Simulation summary

Fe2 Ge1 [P-62m, #189] / r2SCAN meta-GGA / volume: 12.5 Å³ per atom
Pd7Se2 [P21/c], (001) surface / RPA, on RPBE's structures / adsorption energy of OH in the RPA: 0.33 eV
Mo1 S16 W7 [P-6m2, #187] / HSE06+D3 / density: 7.84 g/cm³ / energy above competing phases: -1 meV/atom
La5 Pb3 [P63/mcm, #193] / r2SCAN+rVV10 / largest atomic moment: 0.35 μB / magnetisation: 0.12 T / size of the spin polarisation at Fermi level: 65 % / lead of parallel spins over the best other order: 17 meV per magnetic atom
LiCdBi [Pnma], no spin / r2SCAN+rVV10 / density: 7.22 g/cm³ / cohesive energy: 2.10 eV/atom / states at Fermi level: 0.037 per eV per atom
O4 Sn1 Ti1 [Cmmm, #65] / r2SCAN meta-GGA / energy of a vacancy of O in a face: 2.62 eV
Ti2InC MAX phase (10-10) surface / r2SCAN meta-GGA / work function: 4.06 eV
Cu1 Sr2 Zn2 [C2/m, #12] / r2SCAN+rVV10 / density: 4.70 g/cm³ / energy above competing phases: 26 meV/atom / cohesive energy: 2.41 eV/atom / states at Fermi level: 0.58 per eV per atom
C2 Nb3 (0001) surface [R-3m, #166] / r2SCAN meta-GGA / work function: 4.57 eV
Mg1 Pt1 Si1 (010) surface [Pnma, #62] / RPBE (remark: on (010), next to Pt and Si) / energy of H2's fragments side by side in RPBE: -0.50 eV
Zr2SiAsSe2 [P-4m2], (001) surface / r2SCAN meta-GGA / surface energy: 0.07 J/m²
Ca8Pt6BNF48 [R-3], no spin / r2SCAN0 / theoretical least direct gap: 5.97 eV / density: 4.49 g/cm³
Mn2TiO4 [P4322] / HSE06 hybrid DFT / largest atomic moment: 4.20 μB / magnetisation: 0.00 T / lead of parallel spins over the best other order: -51 meV per magnetic atom [measured: ordered moment = 4.8 μB (α, for Mn, Mn II and Mn III sites, neutron diffraction); Mn2TiO4 (spinel, Fd-3m): saturation moment per atom = 0.0643 μB]
Ag1 As1 Pt1 S2 [Cmc21, #36] / HSE06 hybrid DFT / theoretical least direct gap: 1.12 eV
Bi1 Li1 Te2 [R-3m, #166], temperature: 300, doping: 20 / r2SCAN meta-GGA / complexity factor with 10²⁰ electrons per cm³ at 300 K: 1.6 / ratio of the best axis's peak power factor with electrons at 300 K to the worst axis's at that doping: 271.3 / complexity factor with 10²⁰ holes per cm³ at 300 K: 2.7 / ratio of the best axis's peak power factor with holes at 300 K to the worst axis's at that doping: 1.2
Ga1 O24 Pb7 Ti8 [P4mm, #99] / r2SCAN meta-GGA / shear modulus: 43 GPa / Young's modulus: 108 GPa
Cr3 Nb5 Se20 (20-3) surface [Pm, #6] / r2SCAN+rVV10 / surface energy: 0.27 J/m²
Al6 La1 Ni1 (112) surface [P4/mmm, #123], nonmagnetic calculation / r2SCAN meta-GGA / surface energy: 1.31 J/m²
Bi1 Sc2 Se1 [R-3m, #166] / GGA-PBEsol / net moment: 0.00 μB per atom
Al1 Ga1 N2 [Pna21, #33], ion: Li, by: interstitial, directions: 1 / HSE06 (on a learned potential's structures, which DFT didn't relax again where its forces were small, with any size correction from that potential's own relaxations, and in HSE06's lattice) / migration barrier for interstitial Li along the easiest path, by HSE06: 1.38 eV
Ag1 In31 S32 [Cm, #8] / HSE06 hybrid DFT / theoretical band gap: 0.79 eV
alpha-silver orthovanadate / r2SCAN meta-GGA / electronic permittivity by r2SCAN: 5.91
As1 Co1 Ge1 [Pmn21, #31] / r2SCAN meta-GGA / theoretical band gap: 0.00 eV
Ca1 Hg3 (0001) surface [P63/mmc, #194], slab: large / RPBE (remark: relaxed again to a volume 11% larger than its try's) / adsorption energy of O by RPBE: -0.74 eV